Calculated properties

transition-state theory on optB88-vdW//r2SCAN+rVV10 run on bare TiN(100) slab, dicarbonyl(methylcyclopentadienyl)(nitrosyl)molybdenum adsorbed on a full inhibitor layer of bis(dimethylamino)dimethylsilane (bound by SiMe2(NMe2)2 → SiC4H12N* + C2H6N*; 1.1 per nm²), at a gas pressure of 10 Pa, in a 1.78 nm² simulation cell (remark: not checked against measurements; it binds more strongly between the inhibitors; with estimated vibrations) finished: log10 of the equilibrium fractional coverage by the intact molecule at 250 °C, ignoring reactions = -2.9
transition-state theory on r2SCAN+rVV10 run on a-HfO2 (6.7 OH/nm²), tetraisopropoxohafnium adsorbed on a full inhibitor layer of bis(dimethylamino)dimethylsilane (bound by SiMe2(NMe2)2 + H* → SiC4H12N* + C2H7N; 1.7 per nm²), at a gas pressure of 10 Pa, in a 1.19 nm² simulation cell (remark: not checked against measurements; crowded by its periodic images; one patch of a glass that a learned potential made; with estimated vibrations) finished: log10 of the equilibrium fractional coverage by the intact molecule at 250 °C, ignoring reactions = -7.2